| Formula | Symmetry | Case | Functional | D(E) averaged from about 0.4 eV below to about 0.4 eV above E$_F$ [states/eV per atom] |
|---|---|---|---|---|
| Ta$_5$NbN$_3$ | Cm, no. 8 | $\mathrm{Ta_{i}}$[0] center, 27-atom cell | LAK | 0.377 |